DFT results

## KCa2PdH5 [I4/mcm]
r2SCAN results
cell volume per atom: 13.9 Å3/atom

## Si: silicon with 1 Na added and 3 Si removed, in charge state −1, structure 94542d
PBEsol results
energy referenced to the starting point: -1.60 eV

## tetragonal Cu3Sc [No. 139]
r2SCAN results
ρ_calc: 7.05 g/cm3
energy above the convex hull of competing phases: 71 meV/atom
atomisation energy per atom: 4.08 eV per atom
total density of states (TDOS) at EF: 0.38 per eV per atom

## hexagonal Nb5Li4KO10 [No. 187]
r2SCAN results
ρ_calc: 5.67 g/cm3
energy above the convex hull of competing phases: 10 meV/atom
atomisation energy per atom: 5.93 eV per atom

## tetragonal In2Th3Po3 [No. 123]
r2SCAN results
net magnetic moment μ: 0.00 Bohr magnetons per atom

## CsAgBr2 [P-4m2]
r2SCAN+rVV10 results
ρ_calc: 4.89 g/cm3
energy above the convex hull of competing phases: 35 meV/atom
atomisation energy per atom: 2.95 eV per atom

## monoclinic Li3Cs4F7 [No. 5]
DD-r2SCANH with spin-orbit coupling results
DD-r²SCANH Eg(min. direct) − Eg(fundamental): 0.00 eV

## YBiF6 [Pmn21]
r2SCAN results
net magnetic moment μ: 0.00 Bohr magnetons per atom

## HfO2: polar orthorhombic HfO2 with 1 Al, 1 La and 1 O added, and 2 Hf removed, in charge state −2, structure 048ead
PBEsol results
energy referenced to the starting point: -0.17 eV

## orthorhombic InAu5K3 [No. 74]
r2SCAN+rVV10 results
enthalpy of formation: -0.33 eV per atom

## tetragonal CoDySi3 [No. 107]
r2SCAN results
bulk modulus B: 134 GPa

## rhombohedral RbCsO [No. 166]
rev-vdW-DF2 results
ρ_calc: 4.14 g/cm3
energy above the convex hull of competing phases: 18 meV/atom

## monoclinic ordered W0.8Mo0.2C [No. 5], (11-2) facet
RPBE results
E_ads(N) from RPBE: -0.67 eV

## trigonal CoLiCs2H6 [No. 164]
r2SCAN results
ρ_calc: 3.62 g/cm3
energy above the convex hull of competing phases: -46 meV/atom
atomisation energy per atom: 2.54 eV per atom

## Li2SnF6 [P-31m]
r2SCAN+rVV10 results
cell volume per atom: 10.4 Å3/atom

## monoclinic CuLiO2 [No. 12]
r2SCAN+rVV10 results
enthalpy of formation: -1.29 eV per atom

## cubic IrLuPo [No. 216]
r2SCAN+rVV10 results
cell volume per atom: 23.5 Å3/atom

## monoclinic BiTlCl6 [No. 5]
vdW-DF3-opt2 results
net magnetic moment μ: 0.00 Bohr magnetons per atom

## Ca2NF [I41/amd]
r2SCAN+rVV10 results
enthalpy of formation: -2.32 eV per atom

## orthorhombic Au2PtTh [No. 59]
r2SCAN results
ρ_calc: 16.51 g/cm3
atomisation energy per atom: 5.46 eV per atom
total density of states (TDOS) at EF: 0.35 per eV per atom

## cubic Ga3RuHf [No. 221], H_i
r2SCAN results
binding energy (BE) of one additional H atom: -0.54 eV
ΔV_rel(H_i): 3.7 Å³
change in total cell magnetisation on addition of one hydrogen atom: 0.00 μ_B

## trigonal MgPbTeO6 [No. 149]
r2SCAN results
cell volume per atom: 11.8 Å3/atom

## monoclinic CoNiNaO4 [No. 10]
r2SCAN results
cell volume per atom: 10.5 Å3/atom

## orthorhombic Fe5Sb4 [No. 44]
r2SCAN results
ρ_calc: 8.13 g/cm3
energy above the convex hull of competing phases: 113 meV/atom
atomisation energy per atom: 3.61 eV per atom
total density of states (TDOS) at EF: 0.34 per eV per atom